Calculated properties

## CdBeGeS4 (space group I-4, no. 82)
r2SCAN results
ΔE_f: -0.8 eV/atom

## CuZnSrGe2 (space group I-4m2, no. 119)
PBEsol results
ΔE_f: -0.4 eV/atom